Simulation summary

With r²SCAN, we obtain for Ta3InO9 in P21/m a CBM effective mass of 1.00 m_0.
With r²SCAN+rVV10, we obtain for CaMg5(CO3)(PO4)3(OH) in P-1 a CBM effective mass of 0.56 m_0.
Calculations on Li3At2Cl in Imm2 with r²SCAN+rVV10 yield a CBM effective mass of 0.33 m_0.
With r²SCAN, we obtain for Cu2BrCl in I-42d a CBM effective mass of 0.25 m_0.